| Crystal | Symmetry | Case | Method | Longest distance from Zr to its first shell of neighbours [Å] | Mean transverse strain [%] |
|---|---|---|---|---|---|
| hafnium zirconium titanium oxide (HfZr₂TiO₈) | C222 | -1.6% uniaxial strain parallel to [001] | DFT (PBEsol) | 2.169 | 0.684 |